Formula & Space group & Theory & Formation energy [eV/atom] & experimental value \\
\hline
Zr3WN6 & Ia-3 & DFT-r2SCAN & -1.39 & - \\
Sn4SiSe6 & Cc & r²SCAN+rVV10 & -0.37 & - \\
BiInTe2 & R-3m & DFT-HSE06 & -0.28 & - \\
ZrAgZn & P63/mmc & DFT-r2SCAN & -0.19 & - \\
Mo2CrIr5 & Amm2 & DFT-r2SCAN & -0.29 & - \\
CsHg3Bi & Cmcm & r²SCAN+rVV10 & -0.25 & - \\
KZnSb & P63/mmc & DFT-r2SCAN & -0.52 & - \\
B2 silver fluoride & - & PBE0 & -1.03 & AgF (rock salt (B1), Fm-3m): formation enthalpy -204.6 kJ/mol (298.15 K) \\